Simulation summary

With LAK on r²SCAN geometries, we obtain for a Zn atom (bonded to 3 O; 3.97 Å from the defect) at interstitial H (charge -1; as a hydroxyl; nearest metals Ga at 2.4 Å, Ga at 2.4 Å, Zn at 2.6 Å, Ga at 3.2 Å and Ga at 3.3 Å) in amorphous InGaZnO4 (cooled at 3 K/ps) (remark: such values missed their lab check; a learned potential made the glass; it may ionize in a larger cell; metals trap two of the electrons, and in HSE06 such forms are almost never as stable as charge +1) a ⁶⁷Zn C_Q of 53.0 MHz.